DFT results

Crystal  Symmetry  Case  Method  Remark  Result
CaY$_2$ZrO$_6$  R3  -  DFT-r2SCAN  -  lattice parameter a 5.708 Å; cell length c 14.95 Å
K$_2$H$_6$CoP$_2$O$_8$  C2/m  point defect N$_\text{O}$ (2-fold site), site fraction 1/16  r²SCAN+rVV10  doubtful  theoretical largest eigenvalue gap in the neighborhood of the Fermi level 1.067 eV
graphite (C)  P63/mmc  Co substituting for C (site 1 of 2), 2.08% Co  DFT-HSE06  doubtful  total spin moment per cell 0.500 μB; largest on-site spin moment 0.067 μB
Sc$_2$TeSe(11-20) slab  R-3m  13.8 Å thick  DFT-HSE06  -  theoretical E$_g$ 0.00 eV
LaYAuSi$_3$  Fmmm  point defect Cd$_\text{Au}$, site fraction 1/4  rMS-RPBEl  -  average DOS within approximately ±0.4 eV of the Fermi level 0.334 states/eV per atom
PrAuAl(010) slab  Pnma  4.5 Å thick  DFT-PBEsol  -  vacuum work function 3.45 eV
V$_2$In(100) slab  I4/mmm  7.9 Å thick  DFT (LDA)  -  vacuum work function 3.87 eV
RuNiCu$_9$Al  P3m1  point defect V$_\text{Cu}^{0}$ (next to 3 Al, 10 Cu and 1 Ru), simulation box of 36 atoms  optB88-vdW  -  average DOS within approximately ±0.4 eV of the Fermi level 0.650 states/eV per atom